Calculated properties

Formula, Symmetry, System, Method, Remark, Result
Li2Nb4O11, C2/m, holes, r2SCAN with spin–orbit coupling, "The holes are so heavy that they may hop rather than move in bands, which the calculation assumes", Seebeck coefficient at 600 K (doping 1e+18 per cm³) 809 μV/K; Seebeck coefficient at 600 K (doping 1e+19 per cm³) 611 μV/K; Seebeck coefficient at 600 K (doping 1e+20 per cm³) 412 μV/K; Seebeck coefficient at 600 K (doping 1e+21 per cm³) 212 μV/K
Ti₃Ba₄O₁₀, "Fmm2, No. 42", -, DFT (r2SCAN), -, isochoric specific heat at 298 K 0.407 J/(g K)
chalcopyrite BeGeAs₂, -, mobile holes (h⁺), r2SCAN with spin–orbit coupling, "The undoped crystal's own electrons and holes change the coefficient by 10 μV/K or more up to 10¹⁸ per cm³ at 900 K, and the second set's often at heavier doping and lower temperature too. Those values hang on the gap, and on giving electrons and holes the same relaxation time. r2SCAN usually makes a gap too narrow. HSE06 gives these bands a gap of 1.19 eV", "highest power factor over relaxation time (with a coefficient of at least 100 microvolt per K, 300 K) 6.6 ×10¹⁰ W/(m K² s); highest power factor over relaxation time (with a coefficient of at least 100 microvolt per K, 600 K) 27 ×10¹⁰ W/(m K² s)"
C15 Laves phase Pt₂Ba, -, -, PBEsol with spin–orbit coupling, -, highest phonon energy 21 meV